Q: What does DFT-r2SCAN give for Sc/V co-substituted Pca2₁ HfO2 (Sc on 9.38% of cation sites, V on 9.38% of cation sites) (fully relaxed, single Hf26Sc3V3O64 SQS) (remark: not checked against measurements)?
A: The lattice parameter a is 5.279 angstrom, the lattice constant b is 4.999 angstrom and the cell parameter c is 5.049 angstrom.

Task: estimate the DFT-HSE06 result for C on O's site next to a vacancy of O in monoclinic HfO2 (P21/c) (on the O site with 4 Hf neighbours at a mean 2.20 Å and the O site with 3 Hf neighbours at a mean 2.08 Å, net spin 0 μB at charge +2 and 1 μB at charge +1, in a metastable form at charge +2) (remark: one charge is never the lowest (negative U); a lower electronic state was found; the carrier changes its orbital on the way; one vibration describes it poorly; from an extrapolated curve; such barriers missed their lab check, and real ones can be far lower).
Answer: electron capture barrier Eb (classical, CCD, initial charge state q = +2) 0.00 eV

Q: What does RPBE on r2SCAN geometries give for Ge substituting for Ni in amorphous Ni50Zr50 (average over sites) (remark: the same calculation in r2SCAN missed its lab check; a learned potential made the glass; only 2 sites gave a value; sites were chosen for an easy hop of the host's atom)?
A: The ΔEa vs Ni self-diffusion, vacancy hop (barrier difference − binding) is 0.07 eV.

Task: estimate the ωB97M-V//ωB97X-D3(BJ) result for CoCl2 + Si2H6 → Co(SiH3)Cl + SiH3Cl (silylation, gas phase).
Answer: κ_Eck at 100 °C for the highest-lying TS 1, κ_Eck at 200 °C for the highest-lying TS 1, κ_Eck at 300 °C for the highest-lying TS 1 and κ_Eck at 400 °C for the highest-lying TS 1

Task: estimate the DFT-r2SCAN result for the ZrO2(101) surface (No. 137) (tetragonal structure, 17.8 Å slab, relaxed in the 1×1 cell, cut between atomic planes 1.17 Å apart, with O outermost on both sides, for the O atom 1.50 Å below the outermost atom).
Answer: outward relaxation relative to the bulk-terminated position -0.09 angstrom, lateral displacement relative to the bulk-terminated position 0.04 angstrom, q_Bader -1.34 e and nearest O–Zr separation 2.079 angstrom

Task: estimate the HSE06 on r2SCAN geometries result for an O atom (neighbours Zn at 1.88 Å (which has 3 O), Zn at 1.88 Å (3 O), Zn at 1.99 Å (3 O), In at 2.28 Å (5 O); 2.93 Å from the defect) at an O vacancy holding one H (charge +1; as H on metal; the missing O was bonded to 1 Ga and 2 Zn; nearest metals Ga at 1.9 Å, Zn at 1.9 Å, Zn at 2.5 Å, Ga at 3.3 Å and Zn at 3.4 Å) in amorphous In-Ga-Zn oxide (In:Ga:Zn = 1:1:2) (remark: such values missed their lab check; a learned potential made the glass).
Answer: NQCC C_Q for ¹⁷O -1.94 MHz and quadrupolar asymmetry parameter ηQ 0.56

Q: What does TASK on r2SCAN geometries give for the 3C polytype of SiC (F-43m) with lead substituting for 6.25% of the silicon at a dopant density of 3.0×10²¹ cm⁻³ (periodically repeated neutral dopants, lattice constants fixed at the undoped r2SCAN values, no SOC) (remark: the same calculation in HSE06 missed its lab check)?
A: The calculated doped-minus-undoped band gap difference using the host-like band edges is 0.083 eV.

Q: What does r2SCAN+rVV10 on rescaled rev-vdW-DF2 geometries give for Al/Rh-terminated RhAl(110) with one Al atom 4.3 Å below the surface replaced by Nb (remark: the same calculation in rev-vdW-DF2 missed its lab check on pure metals)?
A: The Nb-for-Al substitution energy vs. solid niobium and aluminum is 1.95 eV.

Q: What does DD-r2SCAN give for N_O in ordered Hf0.5Zr0.5O2 (No. 7) (O site, 2 Hf + 1 Zr neighbours at a mean 2.11 Å, net moment 1 μB at charge 0 and 0 μB at charge -1, metastable form at charge -1) (remark: one charge is never the lowest (negative U))?
A: The E(0/1-) - E_VBM is 2.73 eV and the E_CBM - E(0/1-) is 3.60 eV.

Q: What does PBEsol ΔSCF on r2SCAN+rVV10 geometries give for an O atom (in HO2; bonded to H and O) of reacted O2 (turned into HO2 (with H from the slab, on Si)) on α-cristobalite SiO2(101) with 4.9 Si-H groups per nm² (areal coverage of 0.61 per square nanometer) (remark: not checked against measurements; other products may be lower; less sure, as electrons probably drifted into a level that the hole pulls down)?
A: The O 1s BE shift from O with 2 bonded H neighbors in H2O vapor is -0.19 eV.

Task: estimate the HSE06 on r2SCAN geometries result for Se-substituted AlN (P63mc, N-site dopant fraction 6.25%, dopant concentration 3.0×10²¹ cm⁻³) (periodically repeated neutral dopants, lattice constants fixed at the undoped r2SCAN values, no SOC) (remark: not checked against measurements; the structure may be peculiar to so small a cell; one dopant per cell can't show mixed charge states).
Answer: number of free charge carriers in the host bands per impurity atom 0.00

Task: estimate the rev-vdW-DF2 result for subsurface interstitial H under the Pt(111) surface (the most weakly bound atom of an adsorbed layer of 10.6 H atoms/nm² (5 per cell), with the others left on the surface, most stable site 2.15 to 4.3 Å deep) (remark: this method missed its lab check on pure metals).
Answer: energy with respect to surface-adsorbed H 0.91 eV

Q: What does DD-PBE0 on HSE06 geometries give for the S_As-O_As complex in GaAs (+1 charge state, S = 1/2, symmetry close to Cs) (remark: this charge is never the stable one)?
A: The spin population summed over all As atoms is 0.31 electrons, the spin population summed over all Ga atoms is 0.55 electrons, the spin population summed over all O atoms is 0.08 electrons and the spin population summed over all S atoms is 0.06 electrons.

Q: What does r2SCAN-D4//ωB97X-D3(BJ) give for the exchange reaction TaH(CH3)2Cl2(g) + BH3(g) → TaH2(CH3)Cl2(g) + BH2CH3(g) (remark: not checked against measurements)?
A: The singlet TS enthalpy at 298 K with respect to the isolated reactants (step 2 of 2) is -114.1 kJ mol⁻¹.

Q: What does optB88-vdW//rev-vdW-DF2 give for SiH3CH3(ads) → CH3(ads) + SiH3(ads) on CoSi(100) (Co/Si termination, Co precoverage 20.5 nm⁻²) (slab area 1.17 × 10⁻¹⁴ cm² per cell) (remark: the same calculation in rev-vdW-DF2 missed its lab check on clean surfaces' barriers; an adsorbed state may be short-lived; the path may rise further; only an estimate, as no saddle converged; further bonds break past the saddle)?
A: The activation barrier for the back reaction starting from separately adsorbed products is 0.63 eV.

Q: What does PBEsol on HSE06 geometries give for Au_Sn in rutile SnO2 (charge -1, spin 1, about D2h symmetry, nucleus: Sn with 6 O at 2.02 to 2.08 Å, 3.2 Å from the atom with the most spin, mean of 2 alike) (remark: the ground state is unsure)?
A: The Voronoi atomic spin population ρ is 0.004 electrons.